Calculated properties

1. gaseous N2, name: nitrogen: binary-encounter-Bethe (BEB) theory on G0W0 levels//ωB97X-D3(BJ) (remark: not checked against measurements) σ_ion (total, electron impact, 20 eV) 0.339 Å², σ_ion (total, electron impact, 30 eV) 1.29 Å², σ_ion (total, electron impact, 50 eV) 2.26 Å², σ_ion (total, electron impact, 70 eV) 2.61 Å², σ_ion (total, electron impact, 100 eV) 2.72 Å², σ_ion (total, electron impact, 200 eV) 2.37 Å²